Simulation summary

Calculations on 4H-zinc sulfide (biaxial ε∥ = -2.25%, (0001) plane) with rSCAN yield a calculated bandgap of 2.77 eV. In the lab, unstrained ZnS (4H, P63mc) shows a band gap of 3.85 eV. With HSE06@PBE, we obtain for In4AlSbPAs5 (Cm) a calculated direct band gap of 0.929 eV. Calculations on VAlCr2Se6 (R3) (with the lattice vectors of Cr2AlNbSe6) with rSCAN yield a net magnetization of 0.80 μB per atom. With PBE0@PBE, we obtain for AlBiO4 (P3221) a calculated bandgap of 3.55 eV.